Simulation summary

At the detailed balance with unit sticking on rev-vdW-DF2 level, CH3NH2 adsorbed on Si-terminated C49-TiSi2(021) (axes a < c < b) (remark: this method missed its lab check on binding energies) shows a base-10 logarithm of the desorption rate constant in s⁻¹ at 200 °C of 6.6, a base-10 logarithm of the desorption rate constant in s⁻¹ at 300 °C of 8.3 and a base-10 logarithm of the desorption rate constant in s⁻¹ at 400 °C of 9.4.
According to detailed balance with unit sticking on optB88-vdW//rev-vdW-DF2, adsorbed CH2CCCCH2 on the Ru/Si-terminated (110) surface of CsCl-type RuSi (remark: the same calculation in rev-vdW-DF2 missed its lab check on binding energies) has a base-10 logarithm of the desorption rate constant in s⁻¹ at 200 °C of -4.4, a base-10 logarithm of the desorption rate constant in s⁻¹ at 300 °C of -0.3 and a base-10 logarithm of the desorption rate constant in s⁻¹ at 400 °C of 2.6.
According to detailed balance with unit sticking on rev-vdW-DF2, N2 adsorbed on Si-terminated ZrSi2(021) (axes c < a < b) (remark: this method missed its lab check on binding energies) has a base-10 logarithm of the desorption rate constant in s⁻¹ at 200 °C of 11.8, a base-10 logarithm of the desorption rate constant in s⁻¹ at 300 °C of 12.4 and a base-10 logarithm of the desorption rate constant in s⁻¹ at 400 °C of 12.7.
According to detailed balance with unit sticking on r2SCAN+rVV10//rev-vdW-DF2, MoBr4 adsorbed on Mo/N-terminated β-Mo2N(001) (remark: the same calculation in rev-vdW-DF2 missed its lab check on binding energies; may include the slab's own magnetism) has a base-10 logarithm of the desorption rate constant in s⁻¹ at 200 °C of -51.5, a base-10 logarithm of the desorption rate constant in s⁻¹ at 300 °C of -39.3 and a base-10 logarithm of the desorption rate constant in s⁻¹ at 400 °C of -30.7.
According to detailed balance with unit sticking on RPBE//rev-vdW-DF2, atomic bromine adsorbed on tetragonal MoSi2(112) with Si termination (remark: the same calculation in rev-vdW-DF2 missed its lab check on binding energies) has a base-10 logarithm of the desorption rate constant in s⁻¹ at 200 °C of -16.5, a base-10 logarithm of the desorption rate constant in s⁻¹ at 300 °C of -11.2 and a base-10 logarithm of the desorption rate constant in s⁻¹ at 400 °C of -7.5.
At the detailed balance with unit sticking on rev-vdW-DF2 level, AlI on Al/Ir-terminated IrAl(110) (remark: this method missed its lab check on binding energies) shows a base-10 logarithm of the desorption rate constant in s⁻¹ at 200 °C of -19.0, a base-10 logarithm of the desorption rate constant in s⁻¹ at 300 °C of -12.8 and a base-10 logarithm of the desorption rate constant in s⁻¹ at 400 °C of -8.5.
At the detailed balance with unit sticking on RPBE//rev-vdW-DF2 level, Al(N(CH3)2)F2 adsorbed on Al/Ni-terminated NiAl(110) (remark: the same calculation in rev-vdW-DF2 missed its lab check on binding energies) shows a base-10 logarithm of the desorption rate constant in s⁻¹ at 200 °C of 7.0, a base-10 logarithm of the desorption rate constant in s⁻¹ at 300 °C of 9.0 and a base-10 logarithm of the desorption rate constant in s⁻¹ at 400 °C of 10.3.
According to detailed balance with unit sticking on RPBE//rev-vdW-DF2, MoBr3 on the (321) surface of molybdenum (remark: the same calculation in rev-vdW-DF2 missed its lab check on binding energies; some starts fell apart, so it may be short-lived) has a base-10 logarithm of the desorption rate constant in s⁻¹ at 200 °C of -24.5, a base-10 logarithm of the desorption rate constant in s⁻¹ at 300 °C of -17.1 and a base-10 logarithm of the desorption rate constant in s⁻¹ at 400 °C of -11.9.
According to detailed balance with unit sticking on r2SCAN+rVV10//rev-vdW-DF2, Al(acetylacetonate)Cl2/CoAl(110) (Al/Co-terminated) (acac: acetylacetonate) (remark: the same calculation in rev-vdW-DF2 missed its lab check on binding energies; the slab's lower magnetic state isn't used) has a base-10 logarithm of the desorption rate constant in s⁻¹ at 200 °C of -6.5, a base-10 logarithm of the desorption rate constant in s⁻¹ at 300 °C of -1.9 and a base-10 logarithm of the desorption rate constant in s⁻¹ at 400 °C of 1.3.
According to detailed balance with unit sticking on rev-vdW-DF2, NO surface species on a Mo5Si3(110) slab with silicon termination (remark: this method missed its lab check on binding energies) has a base-10 logarithm of the desorption rate constant in s⁻¹ at 200 °C of -12.4, a base-10 logarithm of the desorption rate constant in s⁻¹ at 300 °C of -7.2 and a base-10 logarithm of the desorption rate constant in s⁻¹ at 400 °C of -3.6.
According to detailed balance with unit sticking on optB88-vdW//rev-vdW-DF2, Ir(MeCp)(chd) adsorbed on Ir(211) (chd: 1,3-cyclohexadiene) (remark: the same calculation in rev-vdW-DF2 missed its lab check on binding energies; some starts fell apart, so it may be short-lived) has a base-10 logarithm of the desorption rate constant in s⁻¹ at 200 °C of -31.6, a base-10 logarithm of the desorption rate constant in s⁻¹ at 300 °C of -22.7 and a base-10 logarithm of the desorption rate constant in s⁻¹ at 400 °C of -16.4.
According to detailed balance with unit sticking on optB88-vdW//rev-vdW-DF2, BH2OC(CH3)(CHC(CH3)(O))* on Co(0001) (remark: the same calculation in rev-vdW-DF2 missed its lab check on binding energies) has a base-10 logarithm of the desorption rate constant in s⁻¹ at 200 °C of 2.9, a base-10 logarithm of the desorption rate constant in s⁻¹ at 300 °C of 5.8 and a base-10 logarithm of the desorption rate constant in s⁻¹ at 400 °C of 7.7.
According to detailed balance with unit sticking on rev-vdW-DF2, SiCl3F(ads) on IrSi(011) (b < a < c setting) with outermost Si layer (remark: this method missed its lab check on binding energies) has a base-10 logarithm of the desorption rate constant in s⁻¹ at 200 °C of 12.2, a base-10 logarithm of the desorption rate constant in s⁻¹ at 300 °C of 12.8 and a base-10 logarithm of the desorption rate constant in s⁻¹ at 400 °C of 13.1.
According to detailed balance with unit sticking on r2SCAN+rVV10//rev-vdW-DF2, SiBr2 adsorbed on Si-terminated Mo3Si(110) (remark: the same calculation in rev-vdW-DF2 missed its lab check on binding energies; some starts fell apart, so it may be short-lived) has a base-10 logarithm of the desorption rate constant in s⁻¹ at 200 °C of -11.6, a base-10 logarithm of the desorption rate constant in s⁻¹ at 300 °C of -6.6 and a base-10 logarithm of the desorption rate constant in s⁻¹ at 400 °C of -3.2.
According to detailed balance with unit sticking on optB88-vdW//rev-vdW-DF2, N2 on the (10-15) surface of ruthenium (remark: the same calculation in rev-vdW-DF2 missed its lab check on binding energies) has a base-10 logarithm of the desorption rate constant in s⁻¹ at 200 °C of 7.4, a base-10 logarithm of the desorption rate constant in s⁻¹ at 300 °C of 9.0 and a base-10 logarithm of the desorption rate constant in s⁻¹ at 400 °C of 10.1.
According to detailed balance with unit sticking on rev-vdW-DF2, Co(CH2CHCH2)(CO)3 adsorbed on Si-terminated CoSi2(111) (remark: this method missed its lab check on binding energies; an adsorbed state has a lower form, perhaps behind a barrier) has a base-10 logarithm of the desorption rate constant in s⁻¹ at 200 °C of 11.9, a base-10 logarithm of the desorption rate constant in s⁻¹ at 300 °C of 12.8 and a base-10 logarithm of the desorption rate constant in s⁻¹ at 400 °C of 13.3.